First-principles data

compound & symmetry & case & method & electron affinity (EA) [eV] \\
\hline
Cu2ZnI4 & I-42m & (101) surface, 15.9 Å film & sX-LDA & 3.33 \\